DFT results

Crystal & Space group & Case & Method & Result \\
\hline
Sr2Ag & Pnma & - & r2SCAN+SOC & formation energy -0.2 eV per atom \\
CdZn2S3 & P31m & As_S center (next to 2 Cd and 2 Zn), substituted fraction x = 1/18 & DD-PBE0 & calculated widest gap near the Fermi level 1.407 eV; net spin moment of the cell 1 μB; largest spin moment on one atom 0.276 μB \\